DFT results

Cs2ZnTiO4 (I-4); r2SCAN; mean atomic volume 18.8 Å3/atom
CsGe8H (P2/m); r2SCAN; mean atomic volume 23.8 Å3/atom